Simulation summary

At the r2SCAN meta-GGA level, an extra Cr atom in hydrogenated amorphous silicon carbonitride (SiCN:H) with 39% H (charge +3, mean over cells' lowest sites) (remark: the glass is a bond-switching model) shows a net atomic charge of Cr from Bader analysis of 1.54 e and a total magnetic moment of 3 Bohr magnetons.

At the r2SCAN meta-GGA level, Cr_i in MoN in No. 62 shows a q_Bader(Cr) of 0.84 e, an atomic magnetic moment of chromium of 0 Bohr magnetons, a relaxation volume ΔV_rel of 13.6 Å^3, a shortest Cr-N interatomic distance of 1.81 Å and a shortest Cr-Mo interatomic distance of 2.35 Å.

According to r2SCAN meta-GGA, vacancy-mediated migration of Cr in ScAl in No. 221 (on Sc's site, paired with a vacancy of Sc) has a net atomic charge of Cr from Bader analysis, lowest-energy state of -0.17 e, a magnetic moment of Cr in the lowest-energy state of 3.51 Bohr magnetons, a relaxation volume Ω_rel of the lowest-energy state of -17.4 Å^3, a closest Cr-Al contact in the lowest-energy structure of 2.73 Å and a closest Cr-Sc contact in the lowest-energy structure of 3.31 Å.

According to r2SCAN meta-GGA, Cr_i diffusion in HfN in No. 225 has a Bader charge on Cr at the saddle point of 0.56 e, a local magnetic moment on Cr in the transition state of 1.62 Bohr magnetons, a relaxation volume at the saddle point of 18.8 Å^3, a d_min(Cr-N) at the TS of 1.91 Å and a d_min(Cr-Hf) at the TS of 2.23 Å.